First-principles data

r²SCAN run on Pb₄C₃Ge [Cm] finished: density of states within about 0.2 eV of the Fermi level = 0.327 states/eV per atom
GGA-PBE run on BaCuGaP2 [I-4m2], +1% uniaxial strain along [100] (remark: doubtful) finished: density of states within about 0.2 eV of the Fermi level = 0.107 states/eV per atom
PW91 run on Ga₃W₂ [P4/m] finished: density of states within about 0.2 eV of the Fermi level = 0.476 states/eV per atom
GGA-PBEsol run on layered MoLiO₂ [R3̄m] finished: density of states within about 0.2 eV of the Fermi level = 0.247 states/eV per atom, mean Fermi velocity = 6.701 10⁵ m/s
r2SCAN+rVV10 run on NiPtCo₂ [Pmmm] finished: density of states within about 0.2 eV of the Fermi level = 0.805 states/eV per atom, mean Fermi velocity = 3.457 10⁵ m/s, spin polarisation near the Fermi level = -65.07 %, largest spin moment on one atom = 2.045 μB
revPBE run on α-tin (remark: doubtful) finished: density of states within about 0.2 eV of the Fermi level = 0.084 states/eV per atom
r²SCAN run on TaTiSi₂ [Pmm2] finished: density of states within about 0.2 eV of the Fermi level = 0.486 states/eV per atom
GGA-PBEsol run on GeCSi₆ [Cm] finished: density of states within about 0.2 eV of the Fermi level = 0.064 states/eV per atom
revPBE run on Ag₃Au [Cmmm] finished: density of states within about 0.2 eV of the Fermi level = 0.296 states/eV per atom, mean Fermi velocity = 12.27 10⁵ m/s
GGA-PBE run on TiWO5 [Amm2] (remark: doubtful: the cell's symmetry or starting geometry may have kept it from a lower structure) finished: density of states within about 0.2 eV of the Fermi level = 0.084 states/eV per atom
GGA-PBEsol run on ZrSi3C4 [R3m] finished: density of states within about 0.2 eV of the Fermi level = 0.244 states/eV per atom
vdW-DF run on Sn₂Cu₃Ni₃ [Pmm2], +1% biaxial strain in the (100) plane finished: density of states within about 0.2 eV of the Fermi level = 0.528 states/eV per atom